DFT results

Q: What does RPBE give for substitutional Co on Si sites at the (011) twin boundary of C54-TiSi2 (boundary solute density of one atom per 1.13 nm², a, b and c assigned from shortest to longest axis) (remark: not checked against measurements)?
A: The lowest segregation energy, referenced to a substitutional site in bulk TiSi2 (negative values favour segregation) is -0.55 eV.

Q: What does r²SCAN give for S substituting for Ti at the coincidence interface of C54 TiSi2(001) with Ru(0001) (substituting on the most compressed Ti site, one solute atom per 0.79 nm², matched at 1:3 surface cells, rotated by 29.9°, Ru strained by 2% and 1.4%, with a the shortest axis and c the longest) (remark: not checked against measurements; an idealized interface, with no sites tried inside the Ru)?
A: The E_seg relative to a substitutional site in bulk TiSi2 (negative if bound) is -1.25 eV.

Task: estimate the PBEsol result for S-for-Ti substitution at the coherent TiSi2(C54)(001)/O-terminated SiO2(α-quartz)(0001) interface (one solute atom per 0.59 nm², matched at 1:1 surface cells, rotated by 0.1°, SiO2 strained by -2.9% and -3.4%, with a the shortest axis and c the longest) (remark: not checked against measurements; an idealized interface, with no sites tried inside the SiO2; a lower, rearranged form isn't counted; the solute relaxes over 1 Å off that site).
Answer: lowest segregation energy, referenced to a substitutional site in bulk TiSi2 (negative values favour segregation) -2.39 eV

Q: What does r²SCAN give for Cl substituting for Si at the metastable form of the coincidence interface of C54 TiSi2(001) with N-terminated wurtzite AlN(000-1) (substituting on the most open Si site, one solute atom per 0.79 nm², matched at 4:9 surface cells, rotated by 0.1°, AlN strained by 2.5% and 1.9%, with a the shortest axis and c the longest) (remark: not checked against measurements; an idealized interface, with no sites tried inside the AlN; the clean interface may be only metastable; the solute relaxes over 1 Å off that site)?
A: The E_seg relative to a substitutional site in bulk TiSi2 (negative if bound) is -2.00 eV.